Task: estimate the PET-MAD-S 1.6 (machine-learned potential) result for RbYF4 (space group P4/mmm).
Answer: formation enthalpy -4.01 eV per atom

Q: What does PBEsol give for SnSi4O9 (space group C2)?
A: The formation enthalpy is -2.56 eV per atom.